With r2SCAN+rVV10, we obtain for cryolithionite (Na3Li3Al2F12) a net spin moment of 0.0 μ_B/atom.